First-principles data

## a-InGaZnO4 obtained at a quenching rate of 270 K ps⁻¹, O atom (bonded to 3 Ga; 3.75 Å from the defect) at interstitial H (charge -1; as a hydroxyl; nearest metals In at 2.5 Å, In at 2.5 Å, In at 2.8 Å, Zn at 2.8 Å and In at 3.0 Å)
HSE06 on r²SCAN geometries results
remark: such values missed their lab check; a learned potential made the glass; metals trap two of the electrons, and in HSE06 such forms are almost never as stable as charge +1
quadrupole coupling C_Q of ¹⁷O: 6.67 MHz